δ-Ni2Si(001)/cubic LaPt2(111) / r2SCAN+rVV10 / work of separation: 3.25 J/m² / shortest distance across: 2.42 Å / contact potential: 1.16 eV
Fm-3m Ag(111) on R3m InGaZnO4(11-20) / r2SCAN+rVV10 (remark: this method failed a lab check: work of separation) / work of separation: 1.11 J/m²